Calculated properties

Formula  Symmetry  Method  Result
MgCdTe2  P3m1  r2SCAN+rVV10  square root of the per-axis mean-square displacement (MSD) of Mg at 298 K 0.148 Å; square root of the per-axis mean-square displacement (MSD) of Cd at 298 K 0.158 Å; square root of the per-axis mean-square displacement (MSD) of Te at 298 K 0.138 Å
CdMgS₂  P4̄m2  r2SCAN  square root of the per-axis mean-square displacement (MSD) of Mg at 298 K 0.116 Å; square root of the per-axis mean-square displacement (MSD) of Cd at 298 K 0.129 Å; square root of the per-axis mean-square displacement (MSD) of S at 298 K 0.112 Å
KO₆SV  P2₁2₁2₁  r2SCAN  square root of the per-axis mean-square displacement (MSD) of K at 298 K 0.153 Å; square root of the per-axis mean-square displacement (MSD) of V at 298 K 0.105 Å; square root of the per-axis mean-square displacement (MSD) of S at 298 K 0.109 Å; square root of the per-axis mean-square displacement (MSD) of O at 298 K 0.135 Å
Li₂SeO₄·H₂O  P2₁  r2SCAN  square root of the per-axis mean-square displacement (MSD) of Li at 298 K 0.130 Å; square root of the per-axis mean-square displacement (MSD) of H at 298 K 0.231 Å; square root of the per-axis mean-square displacement (MSD) of Se at 298 K 0.101 Å; square root of the per-axis mean-square displacement (MSD) of O at 298 K 0.140 Å
HgKSnTe₄Tl  I222  r2SCAN+rVV10  square root of the per-axis mean-square displacement (MSD) of K at 298 K 0.154 Å; square root of the per-axis mean-square displacement (MSD) of Tl at 298 K 0.201 Å; square root of the per-axis mean-square displacement (MSD) of Hg at 298 K 0.170 Å; square root of the per-axis mean-square displacement (MSD) of Sn at 298 K 0.122 Å; square root of the per-axis mean-square displacement (MSD) of Te at 298 K 0.129 Å
Ag₂B₂S₃Se  C2  r2SCAN  square root of the per-axis mean-square displacement (MSD) of Ag at 298 K 0.143 Å; square root of the per-axis mean-square displacement (MSD) of B at 298 K 0.090 Å; square root of the per-axis mean-square displacement (MSD) of Se at 298 K 0.100 Å; square root of the per-axis mean-square displacement (MSD) of S at 298 K 0.092 Å
SrAg2SiSeS3  P1  r2SCAN  square root of the per-axis mean-square displacement (MSD) of Ag at 298 K 0.165 Å; square root of the per-axis mean-square displacement (MSD) of Sr at 298 K 0.135 Å; square root of the per-axis mean-square displacement (MSD) of Si at 298 K 0.099 Å; square root of the per-axis mean-square displacement (MSD) of Se at 298 K 0.112 Å; square root of the per-axis mean-square displacement (MSD) of S at 298 K 0.117 Å
CdTe₂Zn  Cm  r2SCAN+rVV10  square root of the per-axis mean-square displacement (MSD) of Cd at 298 K 0.149 Å; square root of the per-axis mean-square displacement (MSD) of Zn at 298 K 0.137 Å; square root of the per-axis mean-square displacement (MSD) of Te at 298 K 0.123 Å
P₄RuSi₄  P1  r2SCAN  square root of the per-axis mean-square displacement (MSD) of Ru at 298 K 0.052 Å; square root of the per-axis mean-square displacement (MSD) of Si at 298 K 0.067 Å; square root of the per-axis mean-square displacement (MSD) of P at 298 K 0.064 Å
Mg3MnTe4  P-4m2  r2SCAN+rVV10  square root of the per-axis mean-square displacement (MSD) of Mg at 298 K 0.147 Å; square root of the per-axis mean-square displacement (MSD) of Mn at 298 K 0.145 Å; square root of the per-axis mean-square displacement (MSD) of Te at 298 K 0.136 Å
FFeNbO₃  P2₁/m  r2SCAN+U  square root of the per-axis mean-square displacement (MSD) of Fe at 298 K 0.092 Å; square root of the per-axis mean-square displacement (MSD) of Nb at 298 K 0.063 Å; square root of the per-axis mean-square displacement (MSD) of O at 298 K 0.091 Å; square root of the per-axis mean-square displacement (MSD) of F at 298 K 0.101 Å
Ca₂CuO₈Rh₃  Cm  r2SCAN  square root of the per-axis mean-square displacement (MSD) of Ca at 298 K 0.089 Å; square root of the per-axis mean-square displacement (MSD) of Cu at 298 K 0.093 Å; square root of the per-axis mean-square displacement (MSD) of Rh at 298 K 0.066 Å; square root of the per-axis mean-square displacement (MSD) of O at 298 K 0.083 Å